Calculated properties

gas-phase dissociation GaMe(PH3) → GaMe + PH3
functional: ωB97M-V//ωB97X-D3(BJ)
remark: not checked against measurements
bond dissociation energy at 0 K: 0.09 eV

reaction BF2Br(g) → BF2(g) + Br(g)
functional: CCSD(T)//ωB97X-D3(BJ)
remark: not checked against measurements
bond dissociation energy at 0 K: 4.37 eV

reaction IrOF4(g) → IrF4(g) + O(g)
functional: CCSD(T)//ωB97X-D3(BJ)
remark: not checked against measurements; some of this molecule's thresholds have a large triples correction
bond dissociation energy at 0 K: 2.74 eV

gas-phase dissociation SiCpH → SiH + Cp
functional: r2SCAN-D4//ωB97X-D3(BJ)
remark: not checked against measurements
bond dissociation energy at 0 K: 3.02 eV